Crystal, Space group, Theory, Remark, Computed largest E_g near the Fermi energy [eV]
CuGaSi2O6, R3, HSEsol, doubtful, 2.418